{"compound": "Lu-In-Ga compound LuIn₂Ga", "space_group": "P4/mmm", "method": "PBEsol", "density of states within about 0.2 eV of the Fermi level [states/eV per atom]": 0.400, "mean Fermi velocity [10⁵ m/s]": 7.437, "shear modulus (Hill average) [GPa]": 31.61, "Young's modulus (Hill average) [GPa]": 82.19, "elastic constant C11 [GPa]": 110.7, "elastic constant C12 [GPa]": 42.21}
{"compound": "Mn2AsBr", "space_group": "P3m1", "system": "at 2 GPa", "method": "rVV10", "density of states at the Fermi level [states/eV per atom]": 0.519, "mean Fermi velocity [10⁵ m/s]": 1.632, "largest spin moment on one atom [μB]": 3.322}
{"compound": "Sb₂Te₃", "space_group": "R-3m", "system": "(0001) biaxial strain, ε∥ = +3%, ε⊥ = 0", "method": "LDA", "lowest optical phonon at the zone centre (negative if imaginary) [cm⁻¹]": 47.73}
{"compound": "GeSi₃O₈", "space_group": "Cmmm", "system": "(001) biaxial strain, ε∥ = +1.6%, ε⊥ = 0", "method": "HSE06@PBE", "calculated band gap [eV]": 5.55}
{"compound": "MoS2", "system": "sheet", "method": "LDA", "work function [eV]": 5.28}
{"compound": "lead cadmium selenide PbCdSe₂", "space_group": "I4/mcm", "method": "PBE", "remark": "doubtful: the gap is so narrow that the bands may be crossed or inverted", "calculated band gap [eV]": 0.14}
{"compound": "tin silicide Sn₇Si₅", "space_group": "P3m1", "method": "LAK", "density of states within about 0.4 eV of the Fermi level [states/eV per atom]": 0.137}
{"compound": "HfVCr4", "space_group": "P-3m1", "method": "PBE", "largest spin moment on one atom [μB]": 0.000}
{"compound": "wurtzite SiGe", "space_group": "P6₃mc", "system": "+3.6% equibiaxial strain in (0001)", "method": "MS2", "volume [Å³/atom]": 22.7}
{"compound": "LiCrSi₂O₆ pyroxene", "space_group": "C2/c", "system": "spin polarisation off", "method": "AM05", "remark": "doubtful: it includes the strain energy of another functional's geometry", "energy relative to the ferromagnetic start [meV per Cr atom]": 1330}
{"compound": "hafnium zirconium oxide HfZrO₄", "space_group": "P2₁/m", "method": "PBEsol", "calculated smallest direct gap [eV]": 4.510}
{"compound": "hafnium zirconium carbide Hf₂ZrC₃", "space_group": "Cmcm", "method": "SevenNet-l3i5 (machine-learned potential)", "energy relative to the I4/mmm order [meV/atom]": 1.186}